Computed values

Formula & Symmetry & System & Theory & Result \\
\hline
Ba2Cd2As3 & C2/m & - & r2SCAN+rVV10 & per-axis rms displacement of Ba atoms from equilibrium at 0 K 0.040 Å; per-axis rms displacement of Cd atoms from equilibrium at 0 K 0.044 Å; per-axis rms displacement of As atoms from equilibrium at 0 K 0.044 Å \\
Cu2CaF8 & I422 & - & r2SCAN meta-GGA & static k value 5.1 \\
η-UO3 & - & T = 600 K & r2SCAN meta-GGA & lattice contribution to the thermal conductivity 2.1 W/(m·K); κ_L (isotopically pure) 2.1 W/(m·K); κ_ph with boundary scattering for 100 nm grains 1.9 W/(m·K); phonon thermal diffusivity 0.73 mm²/s; C_V/V 2.87 MJ/(m³ K); anharmonic phonon line width in % of frequency (heat-capacity-weighted average) 5.2 \\
BeCdTe2 & Pmn21 & electrons as charge carriers & HSE06 with spin–orbit coupling & maximum S²σ/τ at room temperature 12 ×10¹⁰ W/(m K² s); maximum S²σ/τ at 600 K 39 ×10¹⁰ W/(m K² s); maximum S²σ/τ at 900 K 72 ×10¹⁰ W/(m K² s) \\
Sr3CaSn4O12 & Pm & electrons & r2SCAN with spin–orbit coupling & Seebeck coefficient S at T = 600 K and doping concentration 1e+18 cm⁻³ -460 μV/K; Seebeck coefficient S at T = 600 K and doping concentration 1e+19 cm⁻³ -266 μV/K; Seebeck coefficient S at T = 600 K and doping concentration 1e+20 cm⁻³ -101 μV/K \\
UB4O8 & C2/c & T = 600 K & r2SCAN+U & cubic anharmonicity of the forces at classical thermal amplitudes as a percentage of the harmonic term 14; percent of heat-carrying phonon scattering due to four-phonon processes 6; off-diagonal contribution to lattice thermal conductivity in percent 15 \\
K2ZrI6O18 & R-3 & T = 600 K & r2SCAN meta-GGA & a-axis lattice thermal conductivity 0.93 W/(m·K); b-axis lattice thermal conductivity 0.93 W/(m·K); lattice thermal conductivity along the c axis 0.89 W/(m·K) \\
TaGaCa2O6 & P21/c & - & r2SCAN meta-GGA & F_vib(50 K) 64 meV atom⁻¹; F_vib(100 K) 63 meV atom⁻¹; F_vib(200 K) 54 meV atom⁻¹; F_vib(298 K) 38 meV atom⁻¹; F_vib(600 K) -48 meV atom⁻¹; F_vib(1000 K) -219 meV atom⁻¹ \\